DFT results

1. ReSSe (space group F-43m): DFT-PBEsol orientationally averaged effective hole mass (harmonic average) 0.522 m_0
2. ordered PbS$_{0.25}$Se$_{0.25}$Te$_{0.5}$ (space group R-3m): DFT (r2SCAN) (remark: doubtful) orientationally averaged effective hole mass (harmonic average) 0.136 m_0
3. ZrSeS (space group R-3m), superlattice period 2 + 2: rev-vdW-DF2 orientationally averaged effective hole mass (harmonic average) 0.310 m_0
4. ordered In$_{0.25}$Al$_{0.5}$Ga$_{0.25}$As$_{0.5}$Sb$_{0.5}$ (space group P1): DFT (r2SCAN) orientationally averaged effective hole mass (harmonic average) 0.155 m_0
5. CdAgCsSe$_2$ (space group I-4m2): mBJ (remark: doubtful) orientationally averaged effective hole mass (harmonic average) 0.849 m_0
6. rutile tin dioxide (space group P4$_2$/mnm): DFT-PBEsol orientationally averaged effective hole mass (harmonic average) 1.390 m_0
7. LiAuSe (space group Cmcm): DFT-PBEsol (remark: doubtful: it relaxed to a cell whose proportions differ from the given one's by over 8%) orientationally averaged effective hole mass (harmonic average) 0.392 m_0
8. Mg$_2$SrAs$_2$ (space group I4/mmm): hybrid DFT (HSE06) orientationally averaged effective hole mass (harmonic average) 0.401 m_0